DFT results

GGA-PBE gives the (001) face of m-zirconium dioxide (d_slab = 7.8 Å) a valence band maximum below the vacuum level of 6.86 eV. r²SCAN gives the (11-20) face of wurtzite boron nitride (d_slab = 12.7 Å) a valence band maximum below the vacuum level of 6.91 eV.